Calculated properties

PET-OMat-S+D3(BJ) (machine-learned potential) gives HfPb2GeO8 [No. 44] a bulk modulus of 163 GPa.